Calculated properties

crystal, space group, system, theory, remark, log₁₀ c_v for 50% C trapping at 100 °C (c_v in vacancies per host atom), log₁₀ c_v for 50% C trapping at 400 °C (c_v in vacancies per host atom), log₁₀ c_v for 50% C trapping at 800 °C (c_v in vacancies per host atom)
Pd2Si, P-62m, "C at a vacancy trap on the Pd sublattice, lowest-energy Pd site", r²SCAN+rVV10 on rescaled r²SCAN geometries, not checked against measurements, -4.3, -2.9, -2.2
W, Pm-3n, "bound vacancy–carbon pair, lowest-energy W site", PBEsol on rescaled r²SCAN geometries, not checked against measurements, -26.1, -14.4, -9.0